Computed values

formula & symmetry & case & theory & remark & result \\
\hline
amorphous mixed oxide of indium, gallium and zinc in the atomic proportions 2:2:1 & - & O atom (bonded to 2 In and 1 Ga at 1.82 to 2.23 Å), pristine, quenched model 2 & HSE06 on r2SCAN geometries & such values missed their lab check; a learned potential made the glass & ¹⁷O quadrupole coupling constant (C_Q) 5.11 MHz \\
amorphous Ga-Zn oxide (Ga:Zn = 1:2) & - & Zn atom (neighbours O at 1.93, 1.95 and 2.00 Å; H at 1.69 Å; nearest metal Zn at 3.02 Å; 1.69 Å from the defect) at interstitial H (charge 0; as H on metal; nearest metals Zn at 1.6 Å, Zn at 1.7 Å, Ga at 2.6 Å, Zn at 2.7 Å and Zn at 2.9 Å) & LAK on r2SCAN geometries & a learned potential made the glass; the structure isn't a minimum in HSE06; this form is never the stable one in HSE06 & N$_{s}$↑ − N$_{s}$↓ in the atom's PAW sphere -0.004 electrons; p contribution to the atom's net spin in its projector augmented-wave (PAW) sphere 0.003 electrons; d-orbital spin population in the atom's PAW sphere 0.043 electrons \\
F adatom on freestanding monolayer 1T-HfS$_{2}$ & - & - & HSE06 hybrid DFT & a shallow level, mostly set by the cell's size; depends on the cell's size; one charge is never the lowest in HSE06 (negative U); such values missed their lab check & transition level ε(0/-1) measured from the VBM 0.26 eV; transition level ε(0/-1) measured down from the CBM 1.92 eV; charge-state transition energy E(0/-1) on the absolute vacuum scale -6.79 eV \\
one Zn atom on free-standing monolayer 1H-WS2 with a vacancy of one W and three of its S neighbours (cut from the upper face) & - & at the transition state for passing through & r2SCAN+rVV10 & - & sheet deformation energy 1.19 eV \\
hydroxylated MgO(111) with 13.1 bridging OH groups nm⁻² & - & reaction OH* + aniline → NHPh* + H2O (surface group's replacement), slab model with a 0.91 nm² lateral cell & HSE06-D3(BJ)//r2SCAN+rVV10 & not checked against measurements; includes a rearrangement after desorption; the product isn't quite the equation's & desorption energy E$_{des}$ (gaseous product) -1.14 eV \\
SiH(NMe2)3 adsorbed on a free monolayer of h-BN & - & not dissociated, surface concentration 0.74E14 cm-2 & r2SCAN+rVV10 & - & net charge of the adsorbed species by Bader partitioning -0.01 e; vacuum energy level shift on adsorption 0.11 eV \\
the gas-phase dissociation Sn(allyl)Cl3⁺ (rearranged) → Sn(allyl)Cl2 + Cl⁺ & - & - & ωB97M-V//ωB97X-D3(BJ) & not checked against measurements & dissociation energy D_0 7.60 eV \\
gas-phase dissociation InH(NMe3) → In(NMe3) + H & - & - & r2SCAN-D4//ωB97X-D3(BJ) & not checked against measurements & energy required to break the bond at T = 0 K 2.55 eV \\
Ru(0001), with a quarter layer of O in hcp hollows (2×2) & - & surface Ru atom (bonded to O and 9 Ru, and to N of the adsorbate; 1.0 Å below the adsorbate-free surface's top heavy atom) beside intact adsorbed NH2, coverage 0.99 per nm² & r2SCAN ΔSCF on r2SCAN+rVV10 geometries & - & Ru 3d5/2 core-level binding energy relative to E$_{F}$ (calibrated against one experimental peak) 280.19 eV; Ru 3d5/2 binding energy shift relative to the substrate peak 0.19 eV; initial-state component of the Ru 3d5/2 binding energy shift with respect to the substrate line 0.24 eV; final-state component of the Ru 3d5/2 CLS (referenced to the substrate line) -0.05 eV \\
amorphous InGaZnO4 of low density (5.53 g/cm³) & - & O atom (bonded to 2 In and 1 Zn; 3.57 Å from the defect) at an O vacancy (charge 0; the missing O was bonded to 2 Ga and 3 Zn; nearest metals Zn at 1.7 Å, Ga at 1.7 Å, Ga at 2.3 Å, Zn at 2.4 Å and Zn at 2.5 Å) & HSE06 on r2SCAN geometries & such values missed their lab check; a learned potential made the glass & ¹⁷O quadrupole coupling constant (C_Q) 5.38 MHz \\
Sr$_{5}$Sn$_{3}$ & I4/mcm, no. 140 & crystal structure from r2SCAN & GGA-PBEsol & the structure isn't fully relaxed & Fermi velocity averaged over the Fermi surface 1.87 ×10⁵ m/s \\
TS1 for Nb–O cleavage by HCl in the Nb2O5 cluster model NbO(OH)2-ONbO(OH)2 in aqueous solution & - & 3 further explicit waters, etchant at 1 mol/L, its parts already together, a path on which the metal first binds the new group; at this point: Nb-Cl forms & ωB97M-V/SMD//B3LYP-D4 & - & Wiberg bond order between the central Nb and the leaving O 0.84; IAO charge on the central Nb atom 1.85 e; IAO charge on the leaving O -0.80 e; Nb-Cl Wiberg bond order (forming bond) 0.13 \\
amorphous Ga2O3 & - & Ga atom (neighbours O at 1.86, 1.88, 2.05 and 2.15 Å; H at 1.64 Å; nearest metal Ga at 3.07 Å; 1.64 Å from the defect) at an O vacancy holding one H (charge +1; as H on metal; the missing O was bonded to 3 Ga; nearest metals Ga at 1.8 Å, Ga at 1.8 Å, Ga at 2.6 Å, Ga at 3.1 Å and Ga at 3.4 Å) & r2SCAN meta-GGA & such values missed their lab check; a learned potential made the glass & ⁷¹Ga quadrupolar coupling constant C_Q 15.0 MHz; electric field gradient asymmetry parameter 0.89 \\
surface reaction OOH_ads → O$_{2}$_ads + H_ads on single-crystal Cu(111) & - & - & harmonic transition-state theory on r2SCAN+rVV10//rev-vdW-DF2 & the same calculation in rev-vdW-DF2 missed its lab check on barriers & log₁₀ of the forward rate constant k$_{f}$ (s⁻¹) at 200 °C 0.5; log₁₀ of the forward rate constant k$_{f}$ (s⁻¹) at 300 °C 2.7; log₁₀ of the forward rate constant k$_{f}$ (s⁻¹) at 400 °C 4.2; log10 of the backward rate constant in site⁻¹ s⁻¹ at 300 °C and unit coverages 5.2 \\
wurtzite AlN & P6$_{3}$mc, no. 186 & N antisite on the Al site, spin-polarized, total moment 0 μB at charge state 0 and 1 μB at charge state -1, not the lowest-energy structure but a metastable one at charge state -1 & HSE06 + one-dimensional multiphonon theory & a lower electronic state was found; such values missed their lab check badly, and real capture can be far faster & direct multiphonon electron capture cross-section at 300 K, charge state 0 3.7e-14 cm²; direct multiphonon electron capture cross-section at 150 K, charge state 0 5.2e-14 cm²; direct multiphonon electron capture cross-section at 450 K, charge state 0 2.9e-14 cm²; electron trapping coefficient at 300 K via direct multiphonon emission, trap charge state 0 prior to capture 7.8e-07 cm³/s; apparent activation energy for thermally activated electron capture, from σ$_{n}$(T) near 300 K, capture at charge 0 -0.01 eV \\
diamond cubic Si & Fd-3m, no. 227 & interstitial Ta, charge-state-specific ground-state geometry & HSE06 hybrid DFT & - & diagonal component of the isotropic elastic dipole tensor, P$_{11}$ = P$_{22}$ = P$_{33}$ (charge state -1, E$_{F}$ at VBM, positive for lattice expansion) 2.3 eV \\
monoclinic (P21/c) ZrO2 with Y on 6.25% of the cation sites, Gd on 6.25% of the cation sites and compensating vacancies on 3.12% of the O sites & - & stress-free, one quasi-random Zr28Y2Gd2O62 cell & DFT-LDA & not checked against measurements; a more distorted form of the stress-free polar phase is lower & relative energy (polar Pca2_1 phase = 0) -29.5 meV per formula unit \\
gas-phase reaction MoOCl4 + H2O → MoOCl3(OH) + HCl & - & - & r2SCAN-D4//PBE0-D3(BJ) & not checked against measurements & ΔrH(298 K) 6.6 kJ/mol \\
α-quartz SiO$_{2}$ & P3$_{2}$21, no. 154 & interstitial Pt, spin magnetic moments of 0 and 1 μB in charge states +2 and +1, respectively & DD-r2SCAN & - & configuration coordinate displacement ΔQ for the +2/+1 transition 6.20 amu^½ Å; largest atomic displacement between the +2 and +1 charge states 0.46 angstrom \\
decomposition of surface-bound Mo(OH) to Mo* and OH* on Si-terminated tetragonal MoSi$_{2}$ (112) & - & - & RPBE//rev-vdW-DF2 & the saddle is mainly another motion than the bond's breaking & intrinsic activation energy of the surface step, from the adsorbed reactant 1.48 eV \\
4H-SiC & - & interstitial F paired with interstitial F, 4H polytype, charge 0, C1 symmetry, atom: the defect's F nearest to C, with 1 C and 1 Si as neighbours & r2SCAN meta-GGA & - & ω$_{E}$ (stiffest axis, all other atoms clamped) 691 cm-1; Einstein wavenumber along the intermediate principal axis (all other atoms fixed) 505 cm-1; Einstein wavenumber along the softest principal axis (all other atoms fixed) 183 cm-1 \\
tetragonal (P42/nmc) Hf0.5Zr0.5O2 with Mg on 3.12% of the cation sites and W on 3.12% of the cation sites & - & stress-free, one quasi-random Hf15Zr15MgWO64 cell & GGA-PBEsol & the same calculation in r2SCAN+rVV10 missed its lab check; the cell is held, and may deform if free; linear only in small fields; functionals disagree widely; the atoms moved further after the cell was relaxed, which leaves some stress & mean static relative permittivity at constant strain 71.8; smallest principal static relative permittivity, strain-clamped 20.2; ε$_{2}$^S (static, ε$_{1}$^S ≤ ε$_{2}$^S ≤ ε$_{3}$^S, principal values) 77.3; largest eigenvalue of the static dielectric tensor at fixed strain 118.0 \\
C$_{2}$H$_{4}$ adsorbed at the (011) face of IrSi with Si termination (axis convention b < a < c) & - & - & optB88-vdW//rev-vdW-DF2 & the same calculation in rev-vdW-DF2 missed its lab check on binding energies & harmonic Gibbs free energy of adsorption at 10 Pa and 200 °C 0.19 eV; harmonic Gibbs free energy of adsorption at 10 Pa and 300 °C 0.45 eV; harmonic Gibbs free energy of adsorption at 10 Pa and 400 °C 0.70 eV \\
adsorbed SiH$_{3}$ on a bare α-Al$_{2}$O$_{3}$ (0001) surface & - & coverage 0.73 per nm², reacted: split into SiH2 (on O) and H (on Al), 1 Si-H bond opened & HSE06-D3//r2SCAN+rVV10 & not checked against measurements; other products may be lower & E$_{ads}$ for reactive adsorption from the gas phase (negative if exothermic) -1.72 eV \\
the gas-phase dissociation MoI5 → MoI4 + I & - & - & ωB97M-V//ωB97X-D3(BJ) & not checked against measurements & energy required to break the bond at T = 0 K 0.37 eV \\
the first transition state in the aqueous cleavage of the Ge-Si bond of Ge(SiH3)(OH)2-SiH3 (a cluster model of SiGe) by water (helped by ethylenediamine) & - & 3 further explicit waters, etchant at 1 mol/L, associative path; at this point: Ge-O forms and H transfer & ωB97M-V/SMD//B3LYP-D4 & - & Wiberg bond order between the central Ge and the leaving Si 0.94; IAO charge on the central Ge atom 0.85 e; IAO charge on the leaving Si 0.40 e; Ge-O Wiberg bond order (forming bond) 0.24 \\
the gas-phase dissociative ionization e⁻ + IrH2Cl2 → IrHCl2 + H⁺ + 2 e⁻ & - & - & r2SCAN-D4//ωB97X-D3(BJ) & not checked against measurements & thermodynamic threshold energy at 0 K 16.34 eV \\
NiAl & Pm-3m, no. 221 & Mg at the Ni position & RPBE & not checked against measurements & ΔE$_{f}$ relative to the most stable Mg site (Ni-rich limit set by E$_{f}$ = 0 for a native defect) 2.12 eV; ΔE$_{f}$ relative to the most stable Mg site (Al-rich limit set by E$_{f}$ = 0 for a native defect) 0.31 eV; ΔE$_{f}$ relative to the most stable Mg site (midpoint chemical potentials) 1.22 eV \\
amorphous indium gallium oxide with an atomic In:Ga ratio of 1:1 & - & O atom (bonded to 2 In and 1 Ga; 3.29 Å from the defect) at interstitial H (charge -1; as a hydroxyl; nearest metals Ga at 2.5 Å, In at 2.6 Å, In at 2.8 Å, In at 2.9 Å and In at 3.0 Å) & r2SCAN meta-GGA & such values missed their lab check; a learned potential made the glass; metals trap two of the electrons, and in HSE06 such forms are almost never as stable as charge +1; includes a lasting rearrangement of the glass & ¹⁷O quadrupole coupling constant (C_Q) 4.46 MHz; electric field gradient asymmetry parameter 0.30 \\
bare monoclinic ZrO2(-111) & - & ordered monolayer of the phosphonic acid C10H6F17O3P (R-PO(OH)2 → RPO3H* + H*, R = 1H,1H,2H,2H-perfluorodecyl, H* on a surface anion), 2.25 molecules per nm², 1 per cell & optB88-vdW on rev-vdW-DF2 geometries & not checked against measurements; protons moved, so the layer isn't quite the equation's product & SAM formation energy per molecule vs the unfunctionalized surface and gas-phase precursor (negative if exothermic) -4.58 eV \\
S-doped GaAs (F-43m, 6.25% of As sites substituted, 1.4×10²¹ cm⁻³) & - & periodically doped with neutral impurities, r2SCAN cell parameters from before doping, excluding SOC & r2SCAN meta-GGA & not checked against measurements & v$_{doped}$/v$_{undoped}$ (band velocity at the Fermi surface, supercell folding corrected) 0.95; unfolded spectral weight at the Fermi wave vector k$_{F}$ 84 %; S-derived fraction of the band at the Fermi level E$_{F}$ 6.2 %; site-projected band weight at the Fermi surface (replaced atom, before doping) 2.4 % \\
Mo(HCl)(NH$_{2}$)Cl* dissociation to Mo(NH$_{2}$)Cl* + HCl* on β-Mo$_{2}$N(001) (Mo/N termination) & - & - & harmonic transition-state theory on rev-vdW-DF2 & this method missed its lab check on barriers; only an estimate, as no saddle converged & log₁₀ of the forward rate constant k$_{f}$ (s⁻¹) at 200 °C 11.6; log₁₀ of the forward rate constant k$_{f}$ (s⁻¹) at 300 °C 11.7; log₁₀ of the forward rate constant k$_{f}$ (s⁻¹) at 400 °C 11.8 \\